First-principles data

At the r2SCAN+U level, CuZnW2O8 [P1] shows a bulk modulus K of 130 GPa.